ωB97X-D3(BJ) predicts that gaseous NbBr2 (name: niobium dibromide) has a Hirshfeld charge of the niobium atom of 0.43 e, a Hirshfeld (stockholder) charge of each Br atom of -0.21 e, a Nb Hirshfeld spin population of 2.94 and a Hirshfeld Nα − Nβ for each Br atom of 0.03. r2SCAN predicts that Bᵢ migration in tetragonal TiAl₃ intermetallic (I4/mmm, tetragonal) (at the highest saddle for diffusion in three dimensions, B next to 5 Al and 1 Ti, host Al displaced off the lattice sites) has a shortest boron-aluminum distance of 2.01 angstrom, a shortest boron-titanium distance of 2.05 angstrom, a distance from B to the nearest ideal Al lattice site (vacant) of 1.01 angstrom and a site-to-site distance d for the B jump of 3.40 angstrom. transition-state theory on optB88-vdW//r2SCAN+rVV10 gives RuO4 adsorbed on a full inhibitor layer of 1,2,4-triazole (bound by triazole + NH2* → C2H2N3* + NH3; 3.4 per nm²), less one molecule per cell, on NH₂/NH-terminated amorphous Si₃N₄ (4.3 NH₂/nm², 4.3 NH/nm²) (1.16 nm² cell, gas at 10 Pa) (remark: not checked against measurements; one patch of a glass that a learned potential made; the slab has a lower form; with estimated vibrations) a base-10 logarithm of the equilibrium fractional coverage of the intact adsorbate at 250 °C, without reactions of -5.4. r2SCAN-D4//ωB97X-D3(BJ) predicts that GeCl₂Br → GeCl₂ + Br (gas phase) (remark: not checked against measurements) has a BDE(0 K) of 1.61 eV. PBEsol ΔSCF on r2SCAN+rVV10 geometries gives a surface Ru atom (bonded to O and 9 Ru, and to Zr of the adsorbate; 1.2 Å below the adsorbate-free surface's top heavy atom) beside intact adsorbed ZrCl4 on Ru(0001)-(2×2) with 0.25 ML of O in hcp sites (coverage 0.99 per nm²) (remark: its lab check passed, but had no case like this) a Ru 3d5/2 binding energy (referenced to the Fermi level, calibrated to one measured line) of 279.74 eV and a ΔBE(Ru 3d5/2) vs. the substrate peak of -0.25 eV. HSE06//r2SCAN+rVV10 gives restructured a-SiO₂ with F after substituting 2 F for each of 1.4 O atoms per nm² (1.45 nm² cell) (remark: one patch of a glass that a learned potential made) a valence band maximum of the slab's upper half relative to vacuum of -10.26 eV and a LUMO energy of the top half of the slab with respect to the vacuum level of -1.94 eV. HSE06 ΔSCF on r2SCAN+rVV10 geometries gives a surface Al atom (bonded to 6 O; 0.6 Å below the adsorbate-free surface's top heavy atom) beside intact adsorbed AlEt3 on bare α-Al2O3(0001) (coverage 0.73 per nm²) (remark: its lab check passed, but had no case like this; at best metastable, as a reacted form is lower) a ΔBE(Al 2p3/2) vs. the substrate peak of 0.04 eV. r2SCAN+rVV10 on rescaled rev-vdW-DF2 geometries predicts that one Mo atom filling a single Al vacancy 2.5 Å beneath the Al/Sc-terminated (111) facet of Al₃Sc (remark: the same calculation in rev-vdW-DF2 missed its lab check on pure metals) has a Mo_Al defect formation energy with chemical potentials from solid Mo and solid Al of 1.02 eV and an energy of segregation from the corresponding site 4.9 Å deep to this site (negative if favorable) of -0.09 eV. transition-state theory on HSE06-D3(BJ)//r2SCAN+rVV10 gives bis(dimethylamino)dimethylsilane adsorbed on amorphous MoO3 with 4.1 OH per nm² (a model of molybdenum's native oxide) (1.46 nm² cell) (remark: not checked against measurements; an electron probably moves on adsorption; one patch of a glass that a learned potential made; the adsorbed molecule is an ion) an Arrhenius desorption activation energy of the intact molecule at 250 °C of 0.78 eV, a log10 k_des (k_des in s⁻¹) for desorption of the intact molecule at 150 °C of 8.5, a log10 k_des (k_des in s⁻¹) for desorption of the intact molecule at 250 °C of 10.3, a log10 k_des (k_des in s⁻¹) for desorption of the intact molecule at 350 °C of 11.5 and a log10 k_des (k_des in s⁻¹) for desorption of the intact molecule at 450 °C of 12.4. RPBE on rescaled r2SCAN geometries predicts that an unsupported (111) film with a thickness of 3.99 nm, made of cubic cobalt silicide CoSi₂ (Fm-3m, cubic) (39 atomic layers, both faces Si-terminated and cut 0.77 Å above the next Co layer, 300 K, current along [1-21]) (remark: not checked against measurements) has a ballistic conductance per unit width G/W of 38.0 G₀/nm, a G_ballistic/A of 0.729 ×10¹⁵ S/m², an area-normalized ballistic conductance relative to bulk of 0.914 and a (σ/τ)/(σ/τ)_bulk at equal constant τ of 0.762. harmonic transition-state theory on r2SCAN+rVV10//rev-vdW-DF2 gives the reaction SiBr* → Br* + Si* on Mo/Si-terminated tetragonal MoSi2(110) (remark: the same calculation in rev-vdW-DF2 missed its lab check on barriers) a log10 of the rate constant of the forward reaction in s⁻¹ at 200 °C of 11.6, a log10 of the rate constant of the forward reaction in s⁻¹ at 300 °C of 11.7, a log10 of the rate constant of the forward reaction in s⁻¹ at 400 °C of 11.8 and a log10 of the reverse rate coefficient in s⁻¹ per surface site at 300 °C, for unit coverages of the reacting species of 7.4. scalar-relativistic r2SCAN predicts that an isolated pair of neutral N and Zr atoms (lowest electronic state found, head-on collision, by centre-of-mass energy) (remark: not checked against measurements) has a turning-point distance for a collision energy of 300 eV of 0.626 angstrom, a turning-point distance for a collision energy of 1000 eV of 0.4156 angstrom and a turning-point distance for a collision energy of 3000 eV of 0.2682 angstrom. PBE0-D3(BJ) predicts that the gas-phase reaction TiCl3(hfac) → TiCl3 + hfac (hfac: hexafluoroacetylacetonato) (remark: not checked against measurements) has a DH_298 (bond dissociation enthalpy) of 354.9 kJ mol⁻¹ and a ΔS(298 K, 1 bar) for the reaction of 213 J/(mol K). r2SCAN+rVV10//rev-vdW-DF2 gives the surface reaction CHCHCCHO_ads → CHCHCCO_ads + H_ads on single-crystal Ir(111) (remark: the same calculation in rev-vdW-DF2 missed its lab check) an activation barrier relative to the adsorbed reactant of 0.78 eV. PBEsol + defect scattering theory gives a chlorine interstitial defect in tetragonal molybdenum silicide Mo₅Si₃ (I4/mcm, tetragonal) (remark: not checked against measurements; a host atom left its site as it relaxed) a Tr(Δρ0)/(3c) (c → 0) of 61.4 μΩ cm per at.%. r2SCAN predicts that an O vacancy in a Ti₃AlC(001)/amorphous HfO₂/Ti₃AlC(001) stack (3.6 Å from the electrode's outer plane at interface 2, in the amorphous HfO2, at a site bonded to 3 Hf, 7.2×10¹³ per cm²) (remark: one site in one model; far spins add noise; not checked against measurements) has a formation energy at the Fermi energy of the electrode, using the O₂ molecule as the chemical potential reference of 6.89 eV, a ΔE_scav for O from this site to an interstitial position in the bulk-like part of the electrode (< 0 favourable) of 2.53 eV, an oxygen scavenging energy of this site, with the O filling an existing C vacancy of the electrode (negative = favorable) of 1.03 eV and an energy to move O from this site to the nearer interface (negative if favorable) of 1.41 eV. r2SCAN ΔSCF gives a fluorine substitutional on oxygen paired with a hydrogen interstitial defect in sinoite (Si₂N₂O) (charge -2, atom: F with 1 Si at 1.75 Å, part of the defect) (remark: such values missed their lab check, which had only other elements) a F 1s binding energy minus that of fluorine substituting for oxygen in charge state +1 of -6.72 eV, an initial-state contribution to the F 1s core-level shift relative to substitutional F on the O site in charge state +1 of -6.38 eV and a final-state contribution to the F 1s core-level shift relative to F on the O site in charge state +1 of -0.34 eV. optB88-vdW//rev-vdW-DF2 predicts that H loss from cyclo[CCH₂CH₂CHCHCHCH₂CH]* to the surface, giving cyclo[CCCH₂CH₂CHCHCHCH₂]* + H*, on Al/Ir-terminated IrAl(110) (remark: the same calculation in rev-vdW-DF2 missed its lab check) has an activation barrier relative to the adsorbed reactant of 0.05 eV. r2SCAN+rVV10 predicts that a polar o-phase (Pca21) Hf₀.₅Zr₀.₅O₂ (111) film with 5 layers of metal ions and vacuum on both sides (polar axis c, Hf and Zr in alternate planes, with 1 × (Cl⁻ added on the positive face and H⁺ added on the negative face) per 45 Å² cell) (remark: not checked against measurements) has a cation layer 1 effective coordination number (layers numbered from the +P face) of 6.0, a cation layer 2 effective coordination number (layers numbered from the +P face) of 6.7, a cation layer 3 effective coordination number (layers numbered from the +P face) of 6.8, a cation layer 4 effective coordination number (layers numbered from the +P face) of 6.8 and a cation layer 5 effective coordination number (layers numbered from the +P face) of 5.9. scalar-relativistic Hartree-Fock predicts that an isolated neutral K–Pb atom pair (lowest electronic state found, relative to the separate atoms) (remark: not checked against measurements) has a pair potential V(r) at r = 0.3 Å of 8969.7 eV, a pair potential V(r) at r = 0.35 Å of 6054.5 eV, a pair potential V(r) at r = 0.4 Å of 4197.0 eV, a pair potential V(r) at r = 0.45 Å of 2985.3 eV, a pair potential V(r) at r = 0.5 Å of 2184.4 eV and a pair potential V(r) at r = 0.6 Å of 1251.9 eV. B3LYP-D4/C-PCM predicts that the first intermediate in HF-induced Si–Ge bond rupture in water for a SiHF₂–GeH₃ cluster representing SiGe (3 further explicit waters, etchant at 1 mol/L, associative path; at this point: adduct) has a distance between the central Si and the leaving Ge of 2.397 angstrom. r2SCAN+rVV10 predicts that the etch step *NbOF + *F → NbOF2(g) (the Nb is an adatom, and takes F from the terrace) on Nb(110) with a terrace F coverage of 0.8 nm⁻² (1.23 nm² cell) (remark: not checked against measurements; a higher saddle may lie on the way; the open-shell product is less sure) has an Ea,overall (largest rise from any state to a later one, incl. desorption) of 5.00 eV. HSE06 gives Bi on Si's site in zinc-blende GeSi (F-43m) (with the pure elements as reservoirs) (remark: not checked against measurements) a formation energy with the Fermi level at midgap of 1.29 eV, a lowest-formation-energy charge state at midgap of 1 e and an energy of formation for net charge +1 with the electron chemical potential at the VBM of 0.74 eV. PBEsol + Boltzmann transport with a constant mean free path predicts that monoclinic Li₄Ba₃Sn₈ intermetallic (C2/m, monoclinic) (r2SCAN structure, axes b < c < a) (remark: the same calculation in r2SCAN missed its lab check; so anisotropic that a polycrystal's value can lie far from the mean) has an apparent carrier conc. n_Hall at 295 K (from magnitude of avg. RH) of 0.293 ×10²² cm⁻³ and a Hall mobility per nm of mean free path at 295 K of 3.09 cm²/(V s).